With r2SCAN meta-GGA, we obtain for orthorhombic CoNi2Ge2 in Cmcm, no. 63 a net magnetic moment of 0.00 μB per atom.

Calculations on SnMoO5 in C2/m with r2SCAN+rVV10 yield a net magnetic moment of 0.00 μB per atom.

With r2SCAN meta-GGA, we obtain for orthorhombic Mg3IrO5 in Pmn21, no. 31 a net magnetic moment of 0.00 μB per atom.

With r2SCAN+rVV10, we obtain for CuGaGeP3 in P-1 a net magnetic moment of 0.00 μB per atom.

Calculations on Fe6CoRh5 in Immm with r2SCAN meta-GGA yield a net magnetic moment of 2.23 μB per atom.

Calculations on orthorhombic BaNiAlSi2 in Imm2, no. 44 with r2SCAN meta-GGA yield a net magnetic moment of 0.00 μB per atom.

Calculations on rhombohedral Ni3AuS4 in R-3m, no. 166 with r2SCAN meta-GGA yield a net magnetic moment of 0.14 μB per atom.

Calculations on orthorhombic CaIr5Si3 in Pnma, no. 62 with r2SCAN meta-GGA yield a net magnetic moment of 0.00 μB per atom.

With r2SCAN meta-GGA, we obtain for tetragonal TiV2Mn4Ga in I4/mmm, no. 139 a net magnetic moment of 0.45 μB per atom.

Calculations on triclinic V2SiO6 in P1, no. 1 with r2SCAN+U (remark: the magnetic order is undecided) yield a net magnetic moment of 0.22 μB per atom.

With r2SCAN meta-GGA, we obtain for rhombohedral Be4Mo2CN4 in R3m, no. 160 a net magnetic moment of 0.00 μB per atom.

With r2SCAN+rVV10, we obtain for rhombohedral ZrTaV2Se6 in R-3, no. 148 a net magnetic moment of 0.00 μB per atom.